With rev-vdW-DF2, we obtain for chloromagnesite (magnesium chloride) a lowest optical phonon at the zone centre (negative if imaginary) of 157.5 cm⁻¹, a mean lattice thermal conductivity at 300 K of 6.726 W/(m K), a lattice thermal conductivity across the c axis at 300 K of 9.396 W/(m K) and a mean lattice thermal conductivity at 300 K with a single isotope of each element of 6.875 W/(m K).
Calculations on Ni5Ag (Pmmm, #47) (in the unit cell of AgCu5) with PBEsol yield a lowest optical phonon at the zone centre (negative if imaginary) of 85.79 cm⁻¹.
With HSE06, we obtain for Ag3PS4 (silver thiophosphate) (Pmn21, #31) ((001) plane strained biaxially by +1%) a lowest optical phonon at the zone centre (negative if imaginary) of 28.54 cm⁻¹.
With r²SCAN, we obtain for SnPt2Rh (P4/mmm, #123) (uniaxially strained by -1.2% along [110]) a lowest optical phonon at the zone centre (negative if imaginary) of 97.30 cm⁻¹.
With r²SCAN, we obtain for Ni2CdCa2 (Immm, #71) a lowest optical phonon at the zone centre (negative if imaginary) of 101.5 cm⁻¹.
Calculations on TaRh2Zn (Pmmm) with HSE06 yield a lowest optical phonon at the zone centre (negative if imaginary) of 101.6 cm⁻¹.
Calculations on C3BrN (P21/m, #11) (in the unit cell of C3ClN) with r2SCAN+D3(BJ) (remark: doubtful: it relaxed to a cell whose proportions differ from the given one's by over 8%) yield a lowest optical phonon at the zone centre (negative if imaginary) of 50.57 cm⁻¹.
Calculations on GaPt7 (Fm-3m, #225) with GFN1-xTB (tight binding) yield a lowest optical phonon at the zone centre (negative if imaginary) of 67.34 cm⁻¹.
With PET-OMat-S (machine-learned potential), we obtain for ordered Hf0.75Ti0.25RhP (P-43m, #215) a lowest optical phonon at the zone centre (negative if imaginary) of 104.1 cm⁻¹.
Calculations on ordered RbMg0.5Cd0.5As (P-4m2, #115) with LDA yield a lowest optical phonon at the zone centre (negative if imaginary) of 66.16 cm⁻¹.
Calculations on Pd7Ti (Fm-3m, #225) ((001) plane strained biaxially by -1.5%) with EAM (force field) yield a lowest optical phonon at the zone centre (negative if imaginary) of 70.60 cm⁻¹.
Calculations on Sb3AlN3P (P3m1) with SevenNet-0 (machine-learned potential) (remark: doubtful: it relaxed to a cell whose proportions differ from the given one's by over 8%) yield a lowest optical phonon at the zone centre (negative if imaginary) of -173.0 cm⁻¹.